First-principles data

## Ca3Ga3Si2(010) slab (Cmcm, no. 63)
r²SCAN results
E_vac − E_F: 2.54 eV

## Ti2V4O9 (P-3c1, no. 165)
r2SCAN+rVV10 results
maximum local magnetic moment: 1.65 μB
magnetisation μ_0M: 0.00 T
ferromagnetic stabilization energy relative to the lowest competing magnetic order: -117 meV per magnetic atom

## Ni5S8 (F-43m), (100) surface, no spin
r2SCAN+rVV10 results
specific surface energy: 0.63 J m⁻²

## Cu2MgIn2S5 (C222_1, no. 20)
r²SCAN results
bulk modulus B_0: 70 GPa